First-principles data

| crystal | system | functional | remark | result |
|---|---|---|---|---|
| insertion SiCl(CH3)3(g) + SiCl2(g) → CH3SiCl(CH3)SiCl2CH3(g) | - | CCSD(T)//ωB97X-D3(BJ) | the same calculation in ωB97M-V missed its lab check on activation energies | enthalpy barrier at 298 K with respect to the free reactants on the singlet potential energy surface 111.9 kJ/mol |
| gas-phase reaction Ir(MeCp)(chd) + NH3 → Ir(NH2)(chd) + MeCpH | chd: 1,3-cyclohexadiene | CCSD(T)//PBE0-D3(BJ) | not checked against measurements; the saddle lies below the separated products; the barrier from the reactants' complex may be much higher | enthalpy of activation, ΔH‡, at T = 298 K for a single step, with separated reactants as the zero of enthalpy 166.9 kJ/mol |
| the gas-phase reaction Sr(Me-amd)2 + H2O → Sr(OH)(Me-amd) + HMe-amd | Me-amd: N,N'-dimethylacetamidinato | CCSD(T)//PBE0-D3(BJ) | not checked against measurements; the saddle lies below the separated products; the reactants first form a complex; the barrier from the reactants' complex may be much higher | enthalpy of activation, ΔH‡, at T = 298 K for a single step, with separated reactants as the zero of enthalpy -68.5 kJ/mol |
| gas-phase reaction Si2H6 + H2O → SiH2(SiH3)(OH) + H2 | - | ωB97M(2)//PBE0-D3(BJ) | not checked against measurements; the barrier from the reactants' complex may be much higher | enthalpy of activation, ΔH‡, at T = 298 K for a single step, with separated reactants as the zero of enthalpy 157.2 kJ/mol |
| homogeneous gas reaction in which Ir(CH2CHCH2)(CO)2 oxidatively adds NH3 to afford IrH(CH2CHCH2)(NH2)(CO)2 | - | r2SCAN-D4//ωB97X-D3(BJ) | the same calculation in ωB97M-V missed its lab check on activation energies | enthalpy barrier at 298 K with respect to the free reactants on the singlet potential energy surface 120.9 kJ/mol |
| gas-phase reaction GaH2(NEtMe) → GaH2(NHMe) + C2H4 | - | CCSD(T)//PBE0-D3(BJ) | not checked against measurements | one-step activation enthalpy at 298 K 302.6 kJ/mol |
| gas-phase reaction Sn(iPr)(NMe2)3 + HF → Sn(iPr)F(NMe2)2 + HNMe2 | - | ωB97M-V//PBE0-D3(BJ) | not checked against measurements; the reactants first form a complex; the barrier from the reactants' complex may be much higher | enthalpy of activation, ΔH‡, at T = 298 K for a single step, with separated reactants as the zero of enthalpy -62.8 kJ/mol; ΔG^‡ at 298 K, 1 bar for one step, referenced to isolated reactants -17 kJ/mol; ΔG^‡ at 500 K, 1 bar for one step, referenced to isolated reactants 14 kJ/mol; ΔG^‡ at 700 K, 1 bar for one step, referenced to isolated reactants 45 kJ/mol |
| oxygen atom transfer between RhCl(CO)2 and N2O to give RhOCl(CO)2 and N2 in the gas phase | - | CCSD(T)//ωB97X-D3(BJ) | the same calculation in ωB97M-V missed its lab check on activation energies; its basis overbinds saddles with such heavy atoms, so the barrier is probably too low | enthalpy barrier at 298 K with respect to the free reactants on the singlet potential energy surface 88.6 kJ/mol |
| gas-phase reaction Hf(NMe2)3(NiPr2) → Hf(NHiPr)(NMe2)3 + propene | - | ωB97M-V//PBE0-D3(BJ) | not checked against measurements | one-step activation enthalpy at 298 K 281.1 kJ/mol; Δ‡G (one step, 298 K, 1 bar) 284 kJ/mol; Δ‡G (one step, 500 K, 1 bar) 285 kJ/mol; Δ‡G (one step, 700 K, 1 bar) 287 kJ/mol |
| gas-phase reaction GaH2(OEt) → GaH2(OH) + C2H4 | - | ωB97M-V//PBE0-D3(BJ) | not checked against measurements | one-step activation enthalpy at 298 K 261.2 kJ/mol; Δ‡G (one step, 298 K, 1 bar) 261 kJ/mol; Δ‡G (one step, 500 K, 1 bar) 261 kJ/mol; Δ‡G (one step, 700 K, 1 bar) 260 kJ/mol |
| the gas-phase ligand exchange HfCl4 + SiH(CH3)3 → HfHCl3 + SiCl(CH3)3 | - | PW6B95-D3(BJ)//ωB97X-D3(BJ) | not checked against measurements | enthalpy barrier at 298 K with respect to the free reactants on the singlet potential energy surface 86.3 kJ/mol |
| gas-phase reaction Mo(cyclo[CH2CHCHCHCHCHCH])(CO)2 + Si(NH2)4 → MoH(cyclo[CH2CHCHCHCHCHCH])(NHSi(NH2)3)(CO)2 | second reactant: a molecular model of an amino group; surface modeled: silicon nitride | r2SCAN-D4//ωB97X-D3(BJ) | not checked against measurements | enthalpy barrier at 298 K with respect to the free reactants on the singlet potential energy surface 4.3 kJ/mol |
| the gas-phase reaction SiMe2(NMe2)2 + NH3 → SiMe2(NH2)(NMe2) + HNMe2 | - | r2SCAN-D4//PBE0-D3(BJ) | not checked against measurements; the barrier from the reactants' complex may be much higher | enthalpy of activation, ΔH‡, at T = 298 K for a single step, with separated reactants as the zero of enthalpy 123.3 kJ/mol |
| gas-phase silylation Si(CH3)3(N(CH3)2) + Si2H6 → CH3Si(CH3)2SiH3 + SiH3N(CH3)2 | - | PBE0-D3(BJ)//ωB97X-D3(BJ) | not checked against measurements | enthalpy barrier at 298 K with respect to the free reactants on the singlet potential energy surface 166.9 kJ/mol |
| gas-phase reaction HN(CH3)2 → CH3NCH2 + H2 | - | RPBE//PBE0-D3(BJ) | the same calculation in ωB97M-V missed its lab check on main-group barriers | ΔH‡(298 K), single step 381.2 kJ/mol |
| gas-phase reaction Ge(NMe2)4 + HF → GeF(NMe2)3 + HNMe2 | - | ωB97M(2)//PBE0-D3(BJ) | not checked against measurements; the reactants first form a complex; the barrier from the reactants' complex may be much higher | enthalpy of activation, ΔH‡, at T = 298 K for a single step, with separated reactants as the zero of enthalpy -1.4 kJ/mol |
| the gas-phase reaction MoCp2H2 + NH3 → MoCp2H(NH2) + H2 | - | PBE0-D3(BJ) | not checked against measurements; the barrier from the reactants' complex may be much higher | enthalpy of activation, ΔH‡, at T = 298 K for a single step, with separated reactants as the zero of enthalpy 257.6 kJ/mol; entropy of activation at 298 K and 1 bar (elementary step, from separated reactants) -132 J/(mol K) |
| gas-phase reaction SiH4 → SiH2 + H2 | - | RPBE//PBE0-D3(BJ) | the same calculation in ωB97M-V missed its lab check on main-group barriers; the saddle lies below the separated products | ΔH‡(298 K), single step 207.3 kJ/mol |
| gas-phase reaction SiH2(NEt2)2 + H2O → SiH2(NEt2)(OH) + HNEt2 | - | ωB97M(2)//PBE0-D3(BJ) | not checked against measurements; the barrier from the reactants' complex may be much higher | enthalpy of activation, ΔH‡, at T = 298 K for a single step, with separated reactants as the zero of enthalpy 62.1 kJ/mol |
| gas-phase protolysis MoCp(CO)2(NO) + HCOOH → Mo(HCOO)(CO)2(NO) + CpH | - | ωB97M-V//ωB97X-D3(BJ) | this method missed its lab check on activation energies | enthalpy barrier at 298 K with respect to the free reactants on the singlet potential energy surface 131.4 kJ/mol |
| gas-phase addition of NH3 to iridium mono(acetylacetonate) affording IrH(acac)(NH2) | acac: acetylacetonate | r2SCAN-D4//ωB97X-D3(BJ) | the same calculation in ωB97M-V missed its lab check on activation energies | enthalpy barrier at 298 K with respect to the free reactants on the singlet potential energy surface -84.9 kJ/mol |
| gas-phase reaction BiH2(NEt2) → BiH2(NHEt) + C2H4 | - | PBE0-D3(BJ) | not checked against measurements | one-step activation enthalpy at 298 K 229.0 kJ/mol; one-step entropy change on activation at 298 K and 1 bar 0 J/(mol K) |
| gas-phase abstraction Ir(acac)(CO)2 + CH3 → Ir(CH3C(O)CHC(CH2)O)(CO)2 + CH4 | acac: acetylacetonate | PBE0-D3(BJ)//ωB97X-D3(BJ) | the same calculation in ωB97M-V missed its lab check on activation energies | 298 K activation enthalpy for the doublet channel measured from the separated-reactant asymptote 21.8 kJ/mol |
| gas-phase protolysis Rh(EtCp)(CO)2 + HI → RhI(CO)2 + EtCpH | EtCpH: 1-ethylcyclopentadiene | PBE0-D3(BJ)//ωB97X-D3(BJ) | the same calculation in ωB97M-V missed its lab check on activation energies; the saddle lies below the separated products | enthalpy barrier at 298 K with respect to the free reactants on the singlet potential energy surface 55.1 kJ/mol |
| gas-phase reaction Si(NMe2)3(NiPr2) → SiH(NMe2)3 + iPrN=CMe2 | - | ωB97M(2)//PBE0-D3(BJ) | not checked against measurements | one-step activation enthalpy at 298 K 309.2 kJ/mol |
| gas-phase reaction HfCl4 + SiH3OH → Hf(OSiH3)Cl3 + HCl | second reactant: a molecular model of a lone silanol, in its smallest model; surface modeled: silica | CCSD(T)//ωB97X-D3(BJ) | not checked against measurements; its basis overbinds saddles with such heavy atoms, so the barrier is probably too low | enthalpy barrier at 298 K with respect to the free reactants on the singlet potential energy surface -9.2 kJ/mol |
| gas-phase reaction Al(NiPr2)3 → AlH(NiPr2)2 + iPrN=CMe2 | - | PBE0-D3(BJ) | not checked against measurements | one-step activation enthalpy at 298 K 133.1 kJ/mol; one-step entropy change on activation at 298 K and 1 bar -14 J/(mol K) |
| the gas-phase reaction H2O + Si(CH3)(OSiH3)3 → CH4 + Si(OH)(OSiH3)3 | second reactant: a molecular model of a methyl; surface modeled: a low-k organosilicate | CCSD(T)//ωB97X-D3(BJ) | not checked against measurements | enthalpy barrier at 298 K with respect to the free reactants on the singlet potential energy surface 180.2 kJ/mol |
| gas-phase reaction AlMe2(OiPr) + NH3 → AlMe(NH2)(OiPr) + CH4 | - | PBE0-D3(BJ) | not checked against measurements; the barrier from the reactants' complex may be much higher | enthalpy of activation, ΔH‡, at T = 298 K for a single step, with separated reactants as the zero of enthalpy 13.0 kJ/mol; entropy of activation at 298 K and 1 bar (elementary step, from separated reactants) -158 J/(mol K) |
| the gas-phase reaction Pd(hfac)2 + HF → PdF(hfac) + Hhfac | hfac: hexafluoroacetylacetonato | PBE0-D3(BJ) | not checked against measurements; the saddle lies below the separated products; the barrier from the reactants' complex may be much higher | enthalpy of activation, ΔH‡, at T = 298 K for a single step, with separated reactants as the zero of enthalpy 67.5 kJ/mol; entropy of activation at 298 K and 1 bar (elementary step, from separated reactants) -124 J/(mol K) |
| gas-phase reaction ZrCp2Cl2 + NH3 → ZrCpCl2(NH2) + CpH | - | r2SCAN-D4//PBE0-D3(BJ) | not checked against measurements; the barrier from the reactants' complex may be much higher | enthalpy of activation, ΔH‡, at T = 298 K for a single step, with separated reactants as the zero of enthalpy 118.9 kJ/mol |
| the gas-phase reaction ZnMe(vinyl) → ZnHMe + C2H2 | - | PBE0-D3(BJ) | not checked against measurements | one-step activation enthalpy at 298 K 238.1 kJ/mol; one-step entropy change on activation at 298 K and 1 bar -3 J/(mol K) |